DFT results

With GGA-PBEsol, we obtain for Sc2Hf3C4O (R3m) a density of 9.401 g/cm³, a mean distance to the nearest neighbour of 2.242 Å, a lattice constant a of 3.253 Å, a lattice constant c of 39.86 Å and a mean distance from the O site to its 6 nearest neighbours of 2.356 Å.
With LAK, we obtain for tantala (Pmmn) (using the V$_{2}$O$_{5}$ cell parameters) (remark: doubtful) a mean electron mass of 1.25 m_e.
With r²SCAN+rVV10, we obtain for MoCu (R$\bar{3}$m) a density of states within about 0.2 eV of the Fermi level of 0.685 states/eV per atom and a mean Fermi velocity of 6.100 10⁵ m/s.
With PET-OMat-S (machine-learned potential), we obtain for zirconium(IV) nitride (I$\bar{4}$3d) a volume of 16 Å³/atom.